DFT results

At the r²SCAN+rVV10 level, Re_Mo–V_Se complex in free-standing monolayer 2H-MoSe2 (remark: not checked against measurements) shows an association energy (neutral defects, energy cost of separating the pair) of 0.74 eV.
At the HSE06 hybrid DFT level, Cr_W–V_S complex in free-standing monolayer 2H-WS2 (remark: not checked against measurements) shows an association energy (neutral defects, energy cost of separating the pair) of 0.40 eV.
According to r²SCAN+rVV10, Co_W–V_Se complex in free-standing monolayer 2H-WSe2 (remark: not checked against measurements) has an association energy (neutral defects, energy cost of separating the pair) of 1.49 eV.
According to r2SCAN meta-GGA, Li on Al's site paired with one Al vacancy in Al3Li (Pm-3m) (remark: not checked against measurements) has an association energy (Al vacancy and Li on Al's site, energy cost of separating the pair) of 0.09 eV.
At the RPBE level, Ta–vacancy pair on the Al sublattice in Al3Ta (No. 139) (D022 structure) (remark: not checked against measurements) shows an association energy (Al vacancy and Ta on Al's site, energy cost of separating the pair) of 0.26 eV.
At the HSE06 hybrid DFT level, Fe on Mo's site beside a vacancy of S in free-standing monolayer 2H-MoS2 (remark: not checked against measurements) shows an association energy (neutral defects, energy cost of separating the pair) of 1.50 eV.
According to r²SCAN+rVV10, N_Te–V_Te complex with both defects in the same Te plane of free-standing monolayer 2H-MoTe2 (remark: not checked against measurements) has an association energy (neutral defects, energy cost of separating the pair) of 0.13 eV.
At the DFT (PBEsol) level, Si–vacancy pair on the Zr sublattice in Zr2Si (No. 140) (remark: not checked against measurements; its lowest form is Si vacancy plus 2 × Si on Zr's site) shows an association energy (Si vacancy and 2 × Si on Zr's site, energy cost of separating the pair) of 1.65 eV.